Calculated properties

With PBEsol, we obtain for Al<sub>5</sub>CoAg<sub>4</sub> (space group P4/mmm, #123) a density of states within about 0.2 eV of the Fermi energy of 0.351 states/eV per atom, a spin polarization P close to the Fermi level of -8.79 % and a highest spin magnetic moment among all atomic sites of 0.566 μ_B.

With rVV10, we obtain for Pt2ZnGe2 (space group P-3m1) (at 6 GPa) a density of states within about 0.2 eV of the Fermi energy of 0.417 states/eV per atom.

Calculations on titanium(II) selenide (space group Pnma, #62) (uniaxial strain ε = -1.6% along [001]) with r2SCAN yield a density of states within about 0.2 eV of the Fermi energy of 0.513 states/eV per atom, an energy relative to the unstrained structure of 2.019 meV atom⁻¹ and a σ (uniaxial, tension positive) of -2.147 GPa.

Calculations on TaMo (space group Fd-3m) with r2SCAN yield a density of states within about 0.2 eV of the Fermi energy of 0.708 states/eV per atom, a Hill shear modulus of 59.91 GPa, an aggregate Young's modulus Y (VRH) of 165.8 GPa, a C<sub>11</sub> of 363.0 GPa, a C<sub>12</sub> of 174.5 GPa and a C<sub>44</sub> of 43.88 GPa.

With r2SCAN, we obtain for Sn<sub>4</sub>CuAu<sub>2</sub> (space group C2/m, #12) (ε<sub>biax</sub> = +1.5% in the (010) plane) a density of states within about 0.2 eV of the Fermi energy of 0.331 states/eV per atom and an average in-plane stress (tensile positive) of 1.623 GPa.

With rMS-RPBEl, we obtain for SnNiEuGe<sub>2</sub> (space group I4mm, #107) a density of states within about 0.2 eV of the Fermi energy of 0.641 states/eV per atom, a spin polarization P close to the Fermi level of 48.32 % and a highest spin magnetic moment among all atomic sites of 6.551 μ_B.

Calculations on InCu<sub>4</sub>La (space group Cmmm, #65) (in the unit cell of LaPd<sub>4</sub>In) with PBEsol yield a density of states within about 0.2 eV of the Fermi energy of 0.485 states/eV per atom.

Calculations on MoMnPb<sub>2</sub>O<sub>6</sub> (space group I4/m, #87) with PBEsol yield a density of states within about 0.2 eV of the Fermi energy of 0.266 states/eV per atom.